DFT results

Task: estimate the SevenNet-l3i5 (machine-learned potential) result for tetragonal Al₂LaLuO₆ in I4̄2m.
Answer: lowest optical-branch frequency at the BZ center (negative for an imaginary mode) -153.6 cm^-1

Task: estimate the MACE-MPA-0 (machine-learned potential) result for InGaS3 in R-3.
Answer: lowest optical-branch frequency at the BZ center (negative for an imaginary mode) 60.46 cm^-1

Q: What does LDA give for cubic Mn₂ReSi in Fm3̄m?
A: The lowest optical-branch frequency at the BZ center (negative for an imaginary mode) is 183.2 cm^-1.

Q: What does WC give for In2S in Pn-3m?
A: The lowest optical-branch frequency at the BZ center (negative for an imaginary mode) is -181.9 cm^-1.

Q: What does EAM (force field) give for CsCl-type AuMg (uniaxial [001] strain of +2.4%)?
A: The lowest optical-branch frequency at the BZ center (negative for an imaginary mode) is 252.3 cm^-1.

Q: What does rigid-ion Morse (force field) give for cubic dicopper oxide (Cu₂O) in Pn3̄m (under biaxial strain of +2.4% in the (111) plane, other dimensions fixed)?
A: The lowest optical-branch frequency at the BZ center (negative for an imaginary mode) is 54.63 cm^-1.

Task: estimate the PBE+D3(BJ) result for W3MoS7Se in P3m1.
Answer: lowest optical-branch frequency at the BZ center (negative for an imaginary mode) 19.70 cm^-1

Q: What does r²SCAN give for hexagonal molybdenum disilicide?
A: The lowest optical-branch frequency at the BZ center (negative for an imaginary mode) is 198.7 cm^-1.

Q: What does SevenNet-l3i5 (machine-learned potential) give for half-Heusler BiMgNi in F4̄3m?
A: The lowest optical-branch frequency at the BZ center (negative for an imaginary mode) is 141.9 cm^-1.

Q: What does WC give for tetragonal CdKSb in P4/nmm (+3% isotropic strain within the (001) plane)?
A: The lowest optical-branch frequency at the BZ center (negative for an imaginary mode) is 38.93 cm^-1.

Q: What does GGA-PBEsol give for tetragonal RuW in P4/mmm?
A: The lowest optical-branch frequency at the BZ center (negative for an imaginary mode) is 146.8 cm^-1.

Task: estimate the SevenNet-0 (machine-learned potential) result for tetragonal Co₃Mg₂O₅ in I4̄m2.
Answer: lowest optical-branch frequency at the BZ center (negative for an imaginary mode) 80.76 cm^-1